Crystal  Space group  Theory  L* (CIELAB colour)  Color coordinate a*  CIE 1976 b* coordinate  C* (CIELAB color)
AlIr₂TiY  I4̄m2  DFT (r2SCAN)  75  -2  -2  3
Cu₂LaPSi  I4mm  DFT (r2SCAN)  74  1  -3  3
FeGa₂Ni₉  P4/mmm  DFT (r2SCAN)  86  -1  4  4
BiDyRh  P6̄2m  DFT (r2SCAN)  72  3  -3  4
AuGaZn₆  P1̄  DFT (r2SCAN)  86  -1  -3  3
La₂MgZn₆  P3̄m1  DFT (r2SCAN)  84  0.00  0.00  0.00
Ag₆GeMg  P4/mmm  DFT (r2SCAN)  91  -3  16  17
Ga₆InMg₅  Immm  DFT (r2SCAN)  93  0.00  0.00  0.00